First-principles data

## CoBe3 [Pm-3m]
r²SCAN results
volume: 8.3 Å³/atom